Crystal  Space group  Theory  Remark  O K-edge XANES first-peak cross section (BSE) [Mb]
hexagonal BiPO4  P3121  the Bethe-Salpeter equation for an X-ray absorption spectrum (on r2SCAN's bands)  at one of O's 2 sites  1.36